Calculated properties

Ba4InNbO8 in Cmmm, No. 65 by r2SCAN => electron density-of-states effective mass 1.4 m_e, conduction-band effective DOS at 300 K 4.2e+19 cm⁻³, CB1–CB2 separation 0.28 eV, effective mass of holes 2.3 m_e, hole density-of-states effective mass 2.4 m_e, effective density of states in the valence band at 300 K 9.5e+19 cm⁻³
Mn4NiPd5 in C2/m, No. 12 by r2SCAN => zz component of the Ni electric-field-gradient tensor in its principal axis system 1.94 ×10²¹ V/m², EFG asymmetry parameter η at the Ni site 0.45, unsigned quadrupole coupling constant (QCC) of Ni 7.62 MHz, highest Ni NQR frequency 3.94 MHz
C14H26CdN2O14S2 in P-1, No. 2 by r2SCAN+rVV10 => conduction-band effective mass 14° off the bc-plane normal 2.0 m_e, conduction-band effective mass at 7° to the b direction 5.1 m_e
C3H7FeN2O2S in P-1, No. 2 by r2SCAN+rVV10 => dNN(C–H) 1.09 Å, dNN(O–N) 1.17 Å, dNN(Fe–N) 1.64 Å, dNN(C–S) 1.83 Å
CsKSnI4 in I4mm, No. 107 by r2SCAN with spin–orbit coupling => Eg (r2SCAN+SOC) 0.79 eV
TiPd6Au2 in Fmmm by r2SCAN => mean interband ε″ (800–2500 nm) 39
MgVF6 in P-1, No. 2 by r2SCAN+U => magnetization M 0.1 μB/atom
InBr2Cl in Cm by r2SCAN+rVV10 => hole density-of-states effective mass 5.9 m_e, effective density of states in the valence band at 300 K 3.6e+20 cm⁻³, valence-band separation Ev1 − Ev2 0.00 eV
RbTl2NpF8 in I-4m2, No. 119 by HSE06 => computed band gap 2.3 eV
K2InAs2 in C2/m, No. 12 by r2SCAN+rVV10 => CIE L* 63, CIELAB red-green coordinate a* 1, CIELAB yellow-blue coordinate b* -2, C* value in CIELAB color space 2
PbP6N12H4 in Fmm2, No. 42 by r2SCAN => electron effective mass 1.90 m_e
Sr3ZnSb2O9 in P-3m1 by r2SCAN => elastic stiffness constant C11 265 GPa, elastic stiffness constant C12 95.1 GPa, elastic stiffness constant C13 89.0 GPa, elastic stiffness constant C33 280 GPa, elastic stiffness constant C44 68.0 GPa, elastic stiffness constant C14 11.9 GPa